Calculated properties

Compound & System & Functional & Remark & Result \\
\hline
bare diamond(100), with symmetric dimers (2×1) & surface C atom (bonded to 3 C, and to C of the adsorbate; 0.1 Å above the adsorbate-free surface's top heavy atom) beside intact adsorbed acetic acid, coverage 0.99 per nm² & r2SCAN+rVV10 & a lower magnetic state wasn't used; at best metastable, as a reacted form is lower & shortest bond length C-C 1.53 Å; longest bond length C-C 1.56 Å; bond length C-C (to the adsorbate) 1.59 Å \\
bare β-Si3N4(0001) & C atom (bonded to 2 C and F) of intact adsorbed hexafluorobutadiene, coverage 0.67 per nm² & r2SCAN+rVV10 & the surface is metastable, as it has a lower form; at best metastable, as a reacted form is lower & shortest bond length C-C 1.32 Å; longest bond length C-C 1.51 Å; bond length C-F 1.45 Å; height above the adsorbate-free surface's top heavy atom 2.0 Å \\
adsorbate-free Mo(110) & C atom (bonded to 2 C and Co, and to Mo of the surface) of intact adsorbed dicobalt hexacarbonyl tert-butylacetylene, adsorbate coverage of 0.65 per nm² & r2SCAN+rVV10 & partly dissociated, with a bond stretched by over 18% & shortest bond length C-C 1.43 Å; longest bond length C-C 1.52 Å; bond length C-Co 1.99 Å; bond length C-Mo (to the surface) 2.13 Å; height above the adsorbate-free surface's top heavy atom 2.2 Å \\
OH-terminated α-cristobalite SiO2(101) bearing 4.9 single Si–OH groups per square nanometer & C atom (in C7H9Mn; bonded to 3 C and Mn) of the adsorbed product of the step O-H* + Mn(EtCp)2 → O-Mn(EtCp)* + EtCpH, adsorbate coverage of 0.61 per nm² & r2SCAN+rVV10 & the product may have lower forms & shortest bond length C-C 1.42 Å; longest bond length C-C 1.50 Å; bond length C-Mn 2.42 Å; height above the adsorbate-free surface's top heavy atom 2.4 Å \\